DFT results

[PBE] Ni (001), 5.3 Å film: mean nearest-neighbour (NN) spacing = 2.450 Å, distance between the top and bottom atomic planes of the slab = 3.410 Å, minimum nearest-neighbour distance = 2.450 Å